Calculated properties

We ran DFT (PBEsol) on CaPtP (calcium platinum phosphide) (#109) and found that its E_form is -1.16 eV atom⁻¹.
We ran r²SCAN+D4 on marshite (CuI) and found that its magnetic moment per atom is 0.00 μ_B/atom.
When SbS2 (#12) is calculated with r²SCAN+rVV10, the cell volume per atom is 25.1 A^3/atom.
We ran DFT (r2SCAN) on Li2CoSi (lithium cobalt silicide) (#216) and found that its computed band-gap energy is 0.00 eV.